Computed values

Q: What does r2SCAN+rVV10 give for the reaction B2H6 → B2H5* + H* (opening one of the surface's Si-Si bonds) on Si(100)-(2×1), with one Cl on each dimer atom (1.18 nm² cell)?
A: The length of the new B-Si bond in the product is 2.03 Å and the length of the new H-Si bond in the product is 1.49 Å.